DFT results

Crystal & Symmetry & Method & Shortest Hf–neighbor distance in the first coordination shell [Å] & Maximum first-shell bond length around hafnium [Å] \\
\hline
Ca2HfZrSbP3 & Pm & DFT-r2SCAN & 2.617 & 2.883 \\
HfTiSe$_4$ & P2/m & r2SCAN+D3(BJ) & 2.645 & 2.647 \\